Calculated properties

transition state of the gas-phase ligand metathesis of HfF4 with BCl3 yielding HfClF3 and BCl2F, step 1 of 2 on the singlet surface by ωB97X-D3(BJ) => Hf–F distance (bond broken in the reaction) 1.97 Å, Hf-F Mayer bond order (bond broken by the reaction) 0.75, B–Cl distance (bond broken in the reaction) 1.82 Å, B-Cl Mayer bond order (bond broken by the reaction) 1.05, Hf–Cl distance (bond formed in the reaction) 2.79 Å, Hf-Cl MBO (bond formed on reaction) 0.28
SiH4* + Cl* → SiH3* + HCl* on CoSi2(111) (Si termination, precovered with 9.9 Cl per nm²), lateral cell area: 1.12 nm² by rev-vdW-DF2 (remark: this method missed its lab check on clean surfaces' barriers; the surface itself rearranges; the layer rearranges into a lower form than its reference; the layer has a lower arrangement that the search missed; the barrier may be too high, as the path starts above the reactants' lowest state; the layer rearranges into a higher form than its reference, and a lower one may exist; may include a further rebuilding of the surface) => activation barrier from reactants adsorbed at infinite separation 2.71 eV
gaseous Ir(MeCp)2, name: bis(methylcyclopentadienyl)iridium by binary-encounter-Bethe (BEB) theory on G0W0 levels//ωB97X-D3(BJ) (remark: not checked against measurements) => total ionisation cross section σ_ion for 50 eV electrons 39.2 Å², total ionisation cross section σ_ion for 70 eV electrons 40.5 Å², total ionisation cross section σ_ion for 100 eV electrons 38.8 Å², total ionisation cross section σ_ion for 200 eV electrons 30.3 Å², total ionisation cross section σ_ion for 500 eV electrons 17.6 Å², total ionisation cross section σ_ion for 1000 eV electrons 10.6 Å²
amorphous In-Ga oxide (In:Ga = 1:5), Ga atom (bonded to 5 O at 1.84 to 2.10 Å), defect-free, quenched sample 6 by HSE06 on r2SCAN geometries (remark: such values missed their lab check; a learned potential made the glass) => ⁷¹Ga quadrupolar coupling constant C_Q -15.1 MHz
reaction Ni(Me-amd)2(g) + 4 H2O2(g) → Ni(s) + 4 CO2(g) + 4 HCN(g) + 11 H2(g), Me-amd: N,N'-dimethylacetamidinate by rev-vdW-DF2 (remark: this method missed its lab check, putting depositions too far uphill) => electronic energy of reaction -3.42 eV, ΔG_rxn (200 °C, each gas at 1 bar) -14.41 eV, ΔG_rxn (300 °C, each gas at 1 bar) -16.18 eV, ΔG_rxn (400 °C, each gas at 1 bar) -17.98 eV
the reaction HMe-amd* → Me-amd* + H* on Al/Cu-terminated θ-CuAl2(101), HMe-amd: N,N'-dimethylacetamidine, Me-amd: N,N'-dimethylacetamidinate by RPBE//rev-vdW-DF2 (remark: not checked against measurements) => reaction energy for separately adsorbed reactants and products -0.33 eV
CH3CH2CH on η2-CuAl(001) with mixed Al/Cu termination (cell axes ordered b < c < a) by rev-vdW-DF2 => nearest-neighbour C_ads–Al_surf distance 2.05 Å, r_max(C–H), adsorbate-internal bonds 1.11 Å, C–C bond distance in the adsorbate 1.53 Å
polar orthorhombic (Pca21) Hf0.25Zr0.75O2 with Sr on 6.25% of the cation sites and compensating vacancies on 3.12% of the O sites, stress-free, one quasi-random Zr23Hf7Sr2O62 cell, single domain, axis 1 the long one and 3 along the polarization as counted from fluorite by r2SCAN+rVV10 (remark: not checked against measurements) => 33 component of the piezoelectric strain tensor d -2.8 pm/V, 31 component of the piezoelectric strain tensor d -0.9 pm/V, 32 component of the piezoelectric strain tensor d -4.6 pm/V, 15 component of the piezoelectric strain tensor d -4.0 pm/V, 24 component of the piezoelectric strain tensor d 6.3 pm/V, effective piezoelectric coefficient d33,f of a clamped film along c -4.57 pm/V
zincblende ZnS, S-on-Zn antisite, charge +2, atom: S with 2 S at 1.99 to 2.13 Å, part of the defect by r²SCAN => ground-state partial charge on sulfur from Bader analysis -0.05 e, change in S Bader charge relative to the perfect crystal 0.89 e
amorphous Ga-Zn oxide (Ga:Zn = 5:1), Ga atom (bonded to 4 O at 1.85 to 1.88 Å), defect-free, quenched sample 6 by r²SCAN (remark: such values missed their lab check; a learned potential made the glass) => ⁷¹Ga quadrupolar coupling constant C_Q 13.6 MHz, electric field gradient asymmetry parameter 0.70
CdS (P63mc, No. 186), WZ, [2-1-10] tension, other σ_ij = 0 by HSE06 on r2SCAN geometries (remark: on a coarse k-mesh that may miss the band edges) => E_g at the highest stress reached with r2SCAN 1.88 eV
α-cristobalite SiO2(101) surface with 4.9 single silanol groups per nm², band of the Si-O stretch of OH bonded to Si (3 modes per cell) at the reacting site after the step O-HfCl3* + N2H4 → O-HfCl2(NHNH2)* + HCl (earlier: HfCl4 binds at O-H and loses Cl as HCl), A_cell = 1.6 nm² by rev-vdW-DF2 (remark: the product may have lower forms) => mean bond length ⟨r⟩ of the stretching bonds 1.632 Å
N-covered Ag(111) at a coverage of 1.2 N atoms/nm², starting from the clean surface, A = 0.86 nm² per surface cell by rev-vdW-DF2//r2SCAN+rVV10 (remark: r2SCAN+rVV10 missed its lab check on level shifts) => vacuum level relative to the Fermi level 5.08 eV, modification-induced work function change, ΔΦ 0.34 eV
the aqueous cleavage of the Si-N bond of SiF3-NHSiF3 (a cluster model of silicon nitride) by water, 3 further explicit waters, in pure water, associative path by ωB97M-V/SMD//B3LYP-D4 (remark: this method missed its lab check) => electronic complexation energy (reactant complex minus separated reactants) -33.3 kJ/mol, electronic energy of the Si–O bond-forming first transition state with respect to the separated reactants -32.3 kJ/mol, relative electronic energy of the first intermediate (adduct, separated reactants = 0) -66.4 kJ/mol, E_el(TS2, H transfer) − E_el(separated reactants) -62.9 kJ/mol, electronic energy of the second intermediate (adduct) relative to the isolated reactants -76.2 kJ/mol, relative electronic energy of TS3 (transfer of 2 H, separated reactants = 0) -33.3 kJ/mol
amorphous 3:2:1 indium-gallium-zinc oxide, O atom (bonded to 2 In and 2 Ga; 3.85 Å from the defect) at an O vacancy holding one H (charge -1; as H on metal; the missing O was bonded to 2 In and 1 Ga; nearest metals Ga at 1.7 Å, In at 1.8 Å, In at 2.2 Å, Ga at 3.1 Å and Ga at 3.4 Å) by r²SCAN (remark: such values missed their lab check; a learned potential made the glass; it may ionize in a larger cell; metals trap two of the electrons, and in HSE06 such forms are almost never as stable as charge +1) => C_Q(¹⁷O) -2.05 MHz, electric field gradient asymmetry parameter 0.59
W (Im-3m), interstitial C at the 1/2⟨111⟩ 71° mixed dislocation, Burgers vector 1/2⟨111⟩, line along ⟨111⟩, glide plane (110), one defect per 8.2 Å of line by PBEsol => nearest-neighbor distance of C at the dislocation core 2.08 Å, net charge of C at the dislocation core from Löwdin population analysis -0.76 e, separation between the most favourable binding site and the centre of the dislocation core 1.6 Å, ΔV/V (Voronoi) of its most favorable site in the clean core 7.0 %